Formula, System, Method, Remark, Result
PhSH adsorbed on bare Ru(0001), "coverage 0.99 per nm², intact", r²SCAN+rVV10, "at best metastable, as a reacted form is lower in r2SCAN+rVV10", slab deformation energy 0.22 eV; energy cost of distorting the adsorbate from its free geometry to its adsorbed geometry 1.05 eV; interaction energy of the deformed adsorbate and surface -4.91 eV; nonlocal dispersion contribution to the adsorption energy -0.95 eV
alpha-aluminum oxide, "substitutional La impurity at the Al site, charge +1, spin 1/2, about C1 symmetry, nucleus: O with 4 Al at 1.88 to 2.22 Å and 1 O at 2.08 Å, with the most spin", hybrid DFT (HSE06), -, ¹⁷O isotropic hyperfine coupling constant -60.4 MHz; electron–nuclear dipolar coupling constant T for ¹⁷O (A∥ = A_iso + 2T) -83.4 MHz; nuclear quadrupole coupling constant of ¹⁷O -8.23 MHz; asymmetry parameter of the electric-field-gradient (EFG) tensor 0.40; net spin within the atom's Voronoi cell 0.505 electrons; site-projected net spin of s character (PAW sphere) 0.011 electrons
reactant complex of the gas-phase reaction MoCp2 + HOSiH2OSiH2OH → MoH(OSiH2OSiH2OH)Cp2, triplet; second reactant: a molecular model of a pair of neighbouring silanols; surface modeled: silica, PW6B95-D3(BJ)//ωB97X-D3(BJ), not checked against measurements, enthalpy at 298 K with respect to the infinitely separated reactants -47.9 kJ/mol
an adlayer of OH on Si/Ti-terminated Ti5Si3(0001), 1.44 nm² cell, r²SCAN+rVV10//rev-vdW-DF2, "not checked against measurements; the surface itself rearranges; run without spin, with rev-vdW-DF2's change with spin added; the program warned about an electronic state", "average formation energy per adsorbate at a coverage of 10.4 nm⁻², relative to gas-phase H2O and H2 -1.30 eV; average formation energy per adsorbate at a coverage of 14.6 nm⁻², relative to gas-phase H2O and H2 -1.12 eV"